Simulation summary

chromium gallium carbide in C2/m / OFR2 / DOS near EF (about ±0.2 eV): 0.970 states/eV per atom / mean magnitude of the group velocity on the Fermi surface: 1.653 10⁵ m/s / near-EF spin polarization: 53.45 % / maximum local spin moment: 1.895 μB
cesium tellurate in I4/mmm / DFT (PBEsol) / calculated band gap Eg: 1.03 eV
cadmium hafnate in Cmcm, at the lattice parameters of CaHfO3 / HSE06 hybrid DFT / calculated band gap Eg: 4.01 eV
Mg-Lu-In compound Mg2Lu3In in P-3m1 / DFT (PBEsol) / cell volume per atom: 24.3 Å^3/atom
CsNaPdH2 (cesium sodium palladium hydride) in I4mm / DFT (PBEsol) / calculated Eg (direct): 0.880 eV
MgY3N in Pm-3m, -3% biaxial strain in the (001) plane / optB86b-vdW / cell volume per atom: 21.8 Å^3/atom
SnB2TiS6 in R-3 / PET-OMat-S (machine-learned potential) / cell volume per atom: 20.4 Å^3/atom
Ni4MgSb (nickel magnesium antimonide) in C2/m, at the lattice parameters of Ni4ZnSb / DFT (PBEsol) (remark: without LO-TO splitting) / highest optical phonon frequency at Γ: 401 1/cm